Calculated properties

1. an α-In2Se3-type monolayer of Ga2SSe2 (Se-Ga-S-Ga-Se from the bottom), in a form with sixfold metals and the middle anion centred (AbCaB), on its own relaxed lattice: DFT (PBEsol) (remark: not checked against measurements) energy relative to the polar form 447.79 meV per 5-atom cell
2. 2D α-In2Se3-like GaInSeTe2 with the bottom-to-top atomic sequence Te-Ga-Se-In-Te, E(AbCaB) − E(polar, fourfold metal below), AbCaB with sixfold metals and centred middle anion in the polar cell: DFT-LDA (remark: not checked against measurements; the gap closes away from the polar form, so it's sensitive to the k-mesh) energy relative to the polar form 588.15 meV per 5-atom cell
3. 2D α-In2Se3-like AlGaSSe2 with the bottom-to-top atomic sequence Se-Al-S-Ga-Se, AbBaC-stacked polar form on the polar form's lattice, the polar form being the one with its fourfold metal below: DFT (PBEsol) (remark: not checked against measurements) energy relative to the polar form 3.70 meV per 5-atom cell
4. 2D α-In2Se3-like AlGaSe2Te with the bottom-to-top atomic sequence Se-Al-Te-Ga-Se, polar AbBaC arrangement at its own equilibrium lattice, where the polar form has its tetrahedrally coordinated metal below: r²SCAN+rVV10 (remark: not checked against measurements; rough, as the gap is nearly or fully closed; the gap closes away from the polar form, so it's sensitive to the k-mesh; the polar form is unstable) energy relative to the polar form -19.21 meV per 5-atom cell
5. an α-In2Se3-type monolayer of In2Te3, in a form that is polar, but stacked as AbBaC, on its own relaxed lattice: DFT-LDA (remark: not checked against measurements; the gap closes away from the polar form, so it's sensitive to the k-mesh) energy relative to the polar form 16.41 meV per 5-atom cell
6. α-In2Se3-type Al2SSe2 QL, atomic order S-Al-Se-Al-Se (bottom first), the polar form is the one with its fourfold metal below, in a form with sixfold metals and the middle anion off-centre, on the polar form's lattice: r²SCAN+rVV10 (remark: not checked against measurements) energy relative to the polar form 112.41 meV per 5-atom cell
7. monolayer Ga2O3 in the α-In2Se3 structure, octahedral-metal form with centred middle anion (AbCaB), at the polar phase's lattice: r2SCAN meta-GGA (remark: not checked against measurements) energy relative to the polar form 129.73 meV per 5-atom cell
8. α-In2Se3-type In2SSe2 QL, atomic order S-In-Se-In-Se (bottom first), the polar form is the one with its fourfold metal below, in a form with sixfold metals and the middle anion off-centre, on the polar form's lattice: r²SCAN+rVV10 (remark: not checked against measurements) energy relative to the polar form -27.74 meV per 5-atom cell
9. an α-In2Se3-type monolayer of GaInSe3 (Se-Ga-Se-In-Se from the bottom), the polar form is the one with its fourfold metal below, in a form with sixfold metals and the middle anion centred (AbCaB), on its own relaxed lattice: DFT (PBEsol) (remark: not checked against measurements) energy relative to the polar form 347.50 meV per 5-atom cell
10. an α-In2Se3-type monolayer of GaInSSe2 (Se-Ga-S-In-Se from the bottom), the polar form is the one with its fourfold metal below, in a form that is polar, but stacked as AbBaC, on its own relaxed lattice: r²SCAN+rVV10 (remark: not checked against measurements) energy relative to the polar form 9.52 meV per 5-atom cell
11. an α-In2Se3-type monolayer of In2S2Se (S-In-S-In-Se from the bottom), the polar form is the one with its fourfold metal below, in a form that is polar, but stacked as AbBaC, on the polar form's lattice: DFT (PBEsol) (remark: not checked against measurements) energy relative to the polar form 6.80 meV per 5-atom cell